DFT results

compound & case & functional & remark & result \\
\hline
gaseous PCl2(NHtBu)⁺ & doublet, cation of: (tert-butylamino)dichlorophosphine & ωB97X-D3(BJ) & the ion is at best metastable & Hirshfeld charge q(P) 0.43 e; Hirshfeld charge q(Cl) per atom 0.11 e; Hirshfeld charge on the tert-butylamido ligand 0.35 e; Hirshfeld spin population on the P atom 0.47; lowest spin population on an individual chlorine atom from Hirshfeld analysis 0.10; highest Hirshfeld-partitioned spin population at a single Cl center 0.16 \\
gaseous P(iPr)Cl2⁺ & doublet, cation of: dichloro(isopropyl)phosphine & ωB97X-D3(BJ) & - & Hirshfeld charge q(P) 0.44 e; Hirshfeld (stockholder) charge of the propan-2-yl group 0.29 e; Hirshfeld charge q(Cl) per atom 0.14 e; Hirshfeld spin population on the P atom 0.59; Hirshfeld spin population on the isopropyl ligand 0.13; Hirshfeld spin density on each chlorine atom 0.14 \\